W4STe7 in Cm, neutral S interstitial, 24-atom cell, from the pure elements
functional: PET-OMAD-S (machine-learned potential)
remark: doubtful: it includes the strain energy of another functional's geometry
defect formation enthalpy ΔH_f: 1.07 eV

double perovskite Sr₂AlTaO₆, gold substitutional on tantalum, 1-in-4 replacement
functional: DFT (PBEsol)
substitutional energy: 11.63 eV